Within r2SCAN + spin-orbit coupling, MgMnGeO4 (Imma) is found to have an orbital moment of Mn for c-axis magnetisation of 0.002 Bohr magnetons and an orbital moment μ_L of Mn for b-axis magnetisation of 0.001 Bohr magnetons. Ti2Co2Au (P4/mbm) was studied in r2SCAN + spin-orbit coupling, where its orbital moment of Ti for c-axis magnetisation equals -0.011 Bohr magnetons, its orbital moment of Co for c-axis magnetisation equals 0.038 Bohr magnetons and its local orbital moment on Co for spin quantisation along the a axis equals 0.026 Bohr magnetons. Within r2SCAN + spin-orbit coupling, CoPt5 (Cmmm) is found to have an orbital moment of Co for c-axis magnetisation of 0.039 Bohr magnetons and a local orbital moment on Co for spin quantisation along the a axis of 0.054 Bohr magnetons. KGdS2 (R-3m) was studied in r2SCAN + spin-orbit coupling, where its Gd orbital magnetic moment (spin quantization axis along [0.05 0.10 1]) equals 0.018 Bohr magnetons and its local orbital moment on Gd for spin quantisation along the a axis equals 0.017 Bohr magnetons. Within r2SCAN + spin-orbit coupling, CoPd4Pt5 (P4/mmm) is found to have an orbital moment of Co for c-axis magnetisation of 0.082 Bohr magnetons and an orbital magnetic moment of cobalt with spins along [110] of 0.044 Bohr magnetons. MnAuTe2 (R-3m) was studied in r2SCAN + spin-orbit coupling, where its orbital moment of Te for c-axis magnetisation equals 0.052 Bohr magnetons, its local orbital moment on Mn for spin quantisation along the a axis equals 0.027 Bohr magnetons and its local orbital moment on Te for spin quantisation along the a axis equals 0.015 Bohr magnetons. Within r2SCAN + spin-orbit coupling, RhPd15Cu4 (P4/mmm) is found to have an orbital moment of Rh for c-axis magnetisation of 0.101 Bohr magnetons and a local orbital moment on Rh for spin quantisation along the a axis of 0.117 Bohr magnetons. Sc2FeAu (P4/mmm) was studied in r2SCAN + spin-orbit coupling, where its orbital moment of Sc for c-axis magnetisation equals 0.009 Bohr magnetons, its orbital moment of Fe for c-axis magnetisation equals 0.058 Bohr magnetons, its local orbital moment on Sc for spin quantisation along the a axis equals -0.012 Bohr magnetons and its local orbital moment on Fe for spin quantisation along the a axis equals 0.061 Bohr magnetons. YNbFe2 (P4/mmm) was studied in r2SCAN + spin-orbit coupling, where its orbital moment μ_L of Fe for b-axis magnetisation equals 0.057 Bohr magnetons. Within r2SCAN + spin-orbit coupling, Y2CoIrAl (Imm2) is found to have an orbital moment of Ir for c-axis magnetisation of 0.018 Bohr magnetons and an orbital moment of Al for c-axis magnetisation of -0.007 Bohr magnetons. Within r2SCAN + spin-orbit coupling, Co3Pt (P4/mmm) is found to have an orbital moment of Pt for c-axis magnetisation of 0.066 Bohr magnetons and a local orbital moment on Pt for spin quantisation along the a axis of 0.096 Bohr magnetons. Within r2SCAN + spin-orbit coupling, Li2CrZrS4 (P2/m) is found to have a Cr orbital magnetic moment (spin quantization axis along [1 0 0.62]) of -0.021 Bohr magnetons and a Zr orbital magnetic moment (spin quantization axis along [1 0 0.62]) of -0.003 Bohr magnetons.